DFT results

We ran r2SCAN molecular dynamics on one impact of a neutral 25 eV Ar atom on bare (110) face of Mo (θ = 0° from the surface normal, impact parameter b = 0.87 Å (Mo, top layer) and 0.84 Å (Mo, depth 2.1 Å), T_slab = 0 K, depth = 0 at the topmost host atom, negative above) (remark: one trajectory, not a mean) and found that its kinetic energy of the projectile (at 35.2 fs) is 7.22 eV, its kinetic energy of the projectile (at 46.3 fs) is 6.03 eV, its kinetic energy of the projectile (at 68.4 fs) is 8.83 eV, its kinetic energy of the projectile (at 78.3 fs) is 9.19 eV, its kinetic energy of the projectile (at 88 fs) is 9.31 eV and its kinetic energy of the projectile (at 107.4 fs) is 9.33 eV. We ran r2SCAN+rVV10//rev-vdW-DF2 on the dissociation of adsorbed BO into adsorbed B and O on Si-terminated CoSi2(111) (remark: the same calculation in rev-vdW-DF2 missed its lab check; only an estimate, as no saddle converged) and found that its activation barrier from the adsorbed reactant is 1.77 eV. When an isolated pair of neutral He and Os atoms (lowest electronic state found, head-on collision, by centre-of-mass energy) is calculated with scalar-relativistic LDA (remark: not checked against measurements), the distance of closest approach (at 300 eV) is 0.4728 Å, the distance of closest approach (at 1000 eV) is 0.3001 Å and the distance of closest approach (at 3000 eV) is 0.1841 Å. When the gas-phase abstraction CuI + SiH3 → Cu + SiH3I is calculated with ωB97M-V//ωB97X-D3(BJ) (remark: this method missed its lab check on transition metals' reaction enthalpies), the reaction enthalpy at 298 K is -36.3 kJ/mol, the Gibbs energy of reaction at 100 °C and 1 bar is -22.8 kJ/mol, the Gibbs energy of reaction at 200 °C and 1 bar is -19.2 kJ/mol, the Gibbs energy of reaction at 300 °C and 1 bar is -15.7 kJ/mol and the Gibbs energy of reaction at 400 °C and 1 bar is -12.3 kJ/mol. We ran B2GP-PLYP-D3(BJ)//ωB97X-D3(BJ) on the gas-phase ion-pair formation e⁻ + GeMe3(OSiH3) → GeMe3⁺ + SiH3O⁻ + e⁻ (remark: not checked against measurements) and found that its thermochemical threshold energy at 0 K is 7.96 eV. We ran RPBE//r2SCAN+rVV10 on an inhibitor layer of butanal (bound by butanal → C4H7O* + ½ H2) on bare Pt(111) slab (lateral cell area: 1.67 nm²) (remark: r2SCAN+rVV10 missed its lab check on layers' densities and losses) and found that its saturation coverage (until sites run out or further molecules gain over 0.9 eV less than the first) is 4.2 molecules per nm². When RhCl(PF3)2 + N2H4 → Rh(NH2)2Cl(PF3)2 (gas phase, oxidative addition) is calculated with ωB97X-D3(BJ) (remark: a species has a lower, rearranged form; the path may end in a higher isomer of the product; a species is a high-lying triplet, not what would really form), the N-N distance (broken bond, in the product) is 3.86 Å, the N-N Mayer bond order (broken bond, in the product) is 0.14, the Rh-N distance (new bond in the product) is 1.94 Å, the Rh-N Mayer bond order (new bond in the product) is 1.01 and the Hirshfeld charge on the Rh in the product is 0.30 e. We ran harmonic transition-state theory on RPBE//rev-vdW-DF2 on cleavage of iodine from surface-bound SiBrI, with SiBr and I both staying adsorbed, on NbSi2(10-12) terminated by silicon (remark: the saddle has no imaginary mode on a rigid slab; the surface itself rearranges) and found that its log10 of the forward rate constant in s⁻¹ (200 °C) is 11.4, its log10 of the forward rate constant in s⁻¹ (300 °C) is 11.6, its log10 of the forward rate constant in s⁻¹ (400 °C) is 11.7 and its log10 of the backward rate constant in s⁻¹ (300 °C, per site at unit coverages) is 3.5. When gaseous TaOCl (name: chlorooxotantalum) is calculated with B2GP-PLYP-D3(BJ)//ωB97X-D3(BJ) (remark: a ground state's spin is unsure; lacks the spin-orbit correction), the electronic energy of the triplet relative to the singlet is 0.03 eV. When the β polymorph of Ga2O3 (C2/m) with 9.5×10²⁰ hydrogen atoms per cm³ in place of 1.67% of its oxygen atoms (periodic array of neutral dopants, site beside 3 Ga (1 of them tetrahedral), at the undoped r2SCAN lattice, site symmetry m) is calculated with r²SCAN (remark: the same calculation in HSE06 missed its lab check; another form is close in energy, and other methods may prefer it), the change from spin-orbit coupling in the optical effective mass (undoped host with as many electrons in rigid bands) is 0.0 %. We ran ωB97M-V//ωB97X-D3(BJ) on the gas-phase dissociation MoCp(NO)⁻ → Mo(NO) + Cp⁻ (remark: not checked against measurements; spin-contaminated) and found that its dissociation energy at 0 K is 3.18 eV. We ran HSE06 on r2SCAN geometries (VASP) on Si substituting for Al at an intrinsic stacking fault (ISF) on (111) in AlN [F-43m, no. 216] (net charge +1 e) (remark: not checked against measurements; uncertain by about 0.02 eV from the potential step across the fault) and found that its segregation energy (on the site nearest the fault plane, negative if bound, from the side of the polar fault on which the guest's energy is lower) is 0.263 eV and its segregation energy (on the lowest site near the fault, negative if bound, from the side of the polar fault on which the guest's energy is lower) is 0.060 eV. We ran HSE06 + transition-state theory with r2SCAN prefactors on H_i in a-In-Zn-O (In:Zn = 1:3) (structure 1, 153 atoms per cell) (remark: a learned potential made the glass; the activation energy is too high, to judge by measurements) and found that its activation energy of the defect's diffusivity (charge +1, 100 to 400 °C) is 1.13 eV and its log10 of the diffusivity's Arrhenius prefactor in cm²/s (charge +1, 100 to 400 °C) is -1.4. When the O–Mg complex (O(N)–Mg(Si)) in beta-Si3N4 (most favourable atomic arrangement for each defect charge) is calculated with DD-r2SCAN (remark: its two charges lie on unlike sites or axes; not checked against measurements), the transition level above valence band (0/-1) is 1.11 eV, the pressure coefficient of the transition level's height above the valence band (0/-1) is -3 meV/GPa and the pressure coefficient of the transition level's depth below the conduction band (0/-1) is 17 meV/GPa. When a VN(001)/P4mm-BaTiO3(001)/VN(001) capacitor under short-circuit boundary conditions (17 cation planes thick, ending in BaO, rock-salt VN strained to fit the film, abrupt single-domain model, planes counted from the interface that the polarization points away from) is calculated with r2SCAN+rVV10 (remark: not checked against measurements), the density of states at the Fermi level in cation plane 13 is 0.0012 per eV per cation, the density of states at the Fermi level in cation plane 14 is 0.099 per eV per cation, the density of states at the Fermi level in cation plane 15 is 0.0012 per eV per cation, the density of states at the Fermi level in cation plane 16 is 0.087 per eV per cation and the density of states at the Fermi level in cation plane 17 is 0.024 per eV per cation. We ran harmonic transition-state theory on r2SCAN+rVV10//rev-vdW-DF2 on scission of CH2OH* into CHOH* and H* on the (100) face of the δ phase of Ni2Si terminated by Ni (axes b < a < c) (remark: the same calculation in rev-vdW-DF2 missed its lab check on barriers) and found that its log10 of the forward rate constant in s⁻¹ (200 °C) is 8.0, its log10 of the forward rate constant in s⁻¹ (300 °C) is 9.0, its log10 of the forward rate constant in s⁻¹ (400 °C) is 9.6 and its log10 of the backward rate constant in s⁻¹ (300 °C, per site at unit coverages) is 10.7. We ran a collision-limit estimate on PBE0-D3(BJ) on the gas-phase reaction Sn(dmap)2 → Sn(dmap) + dmap (dmap: 1-dimethylamino-2-propoxo) (remark: not checked against measurements) and found that its log10 of an upper bound on the high-pressure rate constant in s⁻¹ (200 °C) is -18.5, its log10 of an upper bound on the high-pressure rate constant in s⁻¹ (300 °C) is -11.5 and its log10 of an upper bound on the high-pressure rate constant in s⁻¹ (400 °C) is -6.5. When the band of the O-H stretch of OH bonded to Si (one mode per cell) at the reacting site after the step O-H* + SiH3(NiPr2) → O-SiH3* + HNiPr2 on α-cristobalite SiO2(101) with a single-silanol density of 4.9 nm⁻² (lateral cell size 1.6 nm²) is calculated with rev-vdW-DF2 (remark: such values missed their lab check in r2SCAN+rVV10; the product may have lower forms), the harmonic wavenumber is 3676 cm-1. We ran PBE0-D3(BJ)/SMD//B3LYP-D4 with no outer waters on the aqueous complexation of the [Cu(CH2N5)(H2O)5]⁺ cation by the CH2N5⁻ anion to produce [Cu(CH2N5)2(H2O)3] + 2 H2O (ligand, in any protonation state: 5-aminotetrazolate) (remark: the same calculation in ωB97M-V/SMD missed its lab check; the method's mean absolute error on like measurements is 8.8 log units) and found that its log10 of the binding constant at 25 °C is 8.7. When a surface Hf atom (bonded to 6 O, and to N of the adsorbate; 0.9 Å below the adsorbate-free surface's top heavy atom) beside the adsorbed product of the step O-H* + O-Hf(NEtMe)3* → (O)2Hf(NEtMe)2* + HNEtMe (earlier: Hf(NEtMe)4 binds at O-H and loses NEtMe as HNEtMe) on hydroxylated (001) surface of monoclinic HfO2 with 7.6 bridging OH groups per nm² (0.95 nm⁻² coverage) is calculated with r2SCAN ΔSCF on r2SCAN+rVV10 geometries (remark: its lab check passed, but had no case like this; its calibration, in a metal, may not carry over; the product may have lower forms; less sure for a transition metal in a compound), the core-level Hf 4f7/2 binding energy (from the vacuum level of the adsorbate-free surface, calibrated to one measured line) is 21.33 eV. When the aqueous conversion of [MnF(OH)(H2O)4] (octahedral, sextet) to [MnF(OH)(H2O)3] (trigonal bipyramidal, sextet) (balancing H2O in the liquid state) is calculated with ωB97M-V/SMD//B3LYP-D4 with 12 explicit outer waters and a learned potential's vibrations (remark: not checked against measurements; unsure by about 10 kJ/mol), the standard Gibbs energy change at 25 °C is 17.0 kJ/mol. We ran RPBE//rev-vdW-DF2 on the reaction Ru(CH3NC(CH3)NCH2)(Me-amd)* → Ru(Me-amd)* + CH3NC(CH3)NCH2* on Ru/Si-terminated CsCl-type RuSi(110) (Me-amd: N,N'-dimethylacetamidinate) (remark: this method puts whole depositions too far uphill) and found that its reaction energy (each species adsorbed separately) is -0.13 eV. When a free-standing (010) slab of monoclinic (P21/c) ZrO2 with 3 cation layers (nothing adsorbed on either face) is calculated with HSE06 on r2SCAN+rVV10 geometries (remark: not checked against measurements; it may have no barrier to the lower form; only metastable), the surface energy (mean of both faces) is 1.92 J/m², the energy relative to the bulk monoclinic (P21/c) phase is 1072.6 meV per cation and the magnitude of the difference between its faces' vacuum levels is 0.00 eV. We ran HSE06 on r2SCAN+rVV10 geometries on the nonpolar orthorhombic Pbcn polymorph of HfO2 at an Ce cation fraction of 6.25% (polar-phase (111) in-plane lattice, ε_∥ = +3%, this phase in its lowest-energy epitaxial orientation, single quasirandom Hf30Ce2O64 supercell) (remark: not checked against measurements) and found that its energy relative to the polar Pca21 film is -20.2 meV per formula unit. When the gas-phase dissociation MeSH⁺ → CH3⁺ + SH (parent molecule: methanethiol) is calculated with ωB97M-V//ωB97X-D3(BJ) (remark: not checked against measurements), the dissociation energy at 0 K is 3.56 eV. We ran r2SCAN ΔSCF on r2SCAN+rVV10 geometries on a C atom (bonded to H, O and 2 C) of intact adsorbed AlMe2(OiPr) on amorphous Al2O3 with 7.2 OH per nm² (coverage 0.90 per nm²) (remark: its lab check passed, but had no case like this; one small patch, and a learned potential made the glass; the surface is metastable, as it has a lower form; a bond of the surface opens) and found that its core-level C 1s binding energy (from the vacuum level of the adsorbate-free surface, calibrated to one measured line) is 291.64 eV. We ran r2SCAN+rVV10 on interstitial cobalt within the layer of free-standing single-layer 2H-MoTe2 (remark: not checked against measurements) and found that its formation energy when neutral (from hcp Co) is 1.44 eV. When loss of one I atom from adsorbed SiF2I to the surface, forming SiF2* and I*, on Si-terminated MoSi2(112) in the tetragonal phase is calculated with harmonic transition-state theory on rev-vdW-DF2 (remark: this method missed its lab check on barriers; further bonds break past the saddle), the log10 of the forward rate constant in s⁻¹ (200 °C) is 6.1, the log10 of the forward rate constant in s⁻¹ (300 °C) is 7.2, the log10 of the forward rate constant in s⁻¹ (400 °C) is 8.0 and the log10 of the backward rate constant in s⁻¹ (300 °C, per site at unit coverages) is 4.7. When the C–Pt complex (C(i)–Pt(Si)) in Si (charge +1, spin 1/2, about Cs symmetry, nucleus: Si with 1 C at 1.84 Å, 3 Si at 2.33 to 2.44 Å and 1 Pt at 2.68 Å, 1.84 Å from the atom with the most spin) is calculated with PBEsol on HSE06 geometries (remark: the isotropic part lacks core polarization), the isotropic ²⁹Si hyperfine coupling a is 14.2 MHz and the axial ²⁹Si hyperfine coupling b (A∥ = a + 2b) is 0.79 MHz. We ran PBEsol + Boltzmann transport with a constant relaxation time on Ni3SrGe2 [P63/mmc, no. 194] (r2SCAN-optimized geometry) (remark: the same calculation in r2SCAN missed its lab check on Hall coefficients for a constant mean free path; so anisotropic that a polycrystal's value can lie far from the mean) and found that its ordinary weak-field Hall coefficient at 295 K (negative if electron-like) (field along a) is 2.31 ×10⁻¹⁰ m³/C, its ordinary weak-field Hall coefficient at 295 K (negative if electron-like) (field along c) is 1.06 ×10⁻¹⁰ m³/C and its ordinary weak-field Hall coefficient at 295 K (negative if electron-like) (averaged over directions) is 1.89 ×10⁻¹⁰ m³/C. We ran r²SCAN on V_O in amorphous In-Ga-Zn-O (In:Ga:Zn = 5:1:3 at. ratio) (mean over samples, E_F = E_c, versus ½O2) (remark: a learned potential made the glass; not checked against measurements) and found that its lowest formation energy plus long-range migration barrier (charge +2) is 2.74 eV. When the N-for-O substitution in amorphous In-Zn oxide with 1 In to every 1 Zn (O site originally coordinated by Zn (1.95 Å) and two In (2.05 and 2.11 Å)) is calculated with DD-PBE0 (remark: a learned potential made the glass; not checked against measurements, and a related check on crystals missed; a single hole may be bound too weakly; one site in one model), the transition level below conduction band (+1/0) is 0.25 eV, the transition level below conduction band (0/-1) is 0.82 eV, the transition level above valence band (+1/0) is 2.51 eV and the transition level above valence band (0/-1) is 1.94 eV.